PdAgSn6 (P-1) by SOGGA (remark: doubtful: it includes the strain energy of another functional's geometry) -> E_f -0.17 eV/atom
Br5IrNa2 (#123) by PBEsol -> E_f -0.87 eV/atom
Ge2NbV2 (#127) by HSE06 -> E_f -0.36 eV/atom
BrFPb (#63), input structure in space group P21/m by SOGGA11 (remark: doubtful: it includes the strain energy of another functional's geometry) -> E_f -1.39 eV/atom
Co5NiCu4 (P3m1) by optB86b-vdW (remark: doubtful: it includes the strain energy of another functional's geometry) -> E_f 0.09 eV/atom
MnSbTi (#129) by PBEsol -> E_f -0.37 eV/atom
Ge2LaPtSi (#107) by HSE06 -> E_f -0.88 eV/atom
AgCd2InSe4 (#8) by PET-MAD-S 1.6 (machine-learned potential) -> E_f -0.62 eV/atom
Ge2Pt2Y (#139) by vdW-DF-cx -> E_f -0.82 eV/atom
AuFe2Nb3 (#123) by r²SCAN (remark: doubtful: it includes the strain energy of another functional's geometry) -> E_f 0.06 eV/atom
As2Na5Rb (#156) by PBEsol -> E_f -0.36 eV/atom
AtBaNaO6Sr (#216) by PBEsol -> E_f -1.78 eV/atom
TiMnPtAl (F-43m) by r²SCAN -> E_f -0.72 eV/atom
Pb2Ti3Zr3 (#187) by BLYP (remark: doubtful: it includes the strain energy of another functional's geometry) -> E_f 0.03 eV/atom
PdCo3SiGe3 (Cm) by PBEsol -> E_f -0.31 eV/atom
AgPdSn (#129) by HSE06 (remark: doubtful: it includes the strain energy of another functional's geometry) -> E_f -0.30 eV/atom
Cs2LiScCl6 (Fm-3m) by r²SCAN -> E_f -2.38 eV/atom
Br5ClRb2Sn (#107) by SCAN+rVV10 -> E_f -1.59 eV/atom
Fe6Al5Ge (Cmmm) by SOGGA (remark: doubtful: it includes the strain energy of another functional's geometry) -> E_f -0.36 eV/atom
BaCd2Rh3 (#191) by RPA@r2SCAN -> E_f -0.13 eV/atom
CoPt3 (#59) by OFR2 (remark: doubtful: it includes the strain energy of another functional's geometry) -> E_f 0.00 eV/atom
S8Sn3Zr (#8) by rev-vdW-DF2 -> E_f -0.78 eV/atom
AgNb2 (#69) by PBEsol -> E_f 0.07 eV/atom
CrMo2N (#194) by r2SCAN+rVV10 -> E_f 0.04 eV/atom
Fe6P4Zr (#187) by r²SCAN -> E_f -0.50 eV/atom
Hf3S4Se4W (#160) by SevenNet-l3i5 (machine-learned potential) -> E_f -1.14 eV/atom
MgNiGaO4 (Imma) by r2SCAN+rVV10 (remark: doubtful: it includes the strain energy of another functional's geometry) -> E_f -2.09 eV/atom
TaV8Mo (C2/m) by HSE06 (remark: doubtful: it includes the strain energy of another functional's geometry) -> E_f -0.02 eV/atom
Co8MnW3 (#115) by PBEsol -> E_f 0.01 eV/atom
S3Se3Sn2Zn4 (#8) by BLYP (remark: doubtful: it includes the strain energy of another functional's geometry) -> E_f -0.60 eV/atom
Zr2RhNiCu2In2 (P-4m2) by HSE06 (remark: doubtful: it includes the strain energy of another functional's geometry) -> E_f -0.50 eV/atom
AlGe2Pd7 (#139) by PBEsol -> E_f -0.57 eV/atom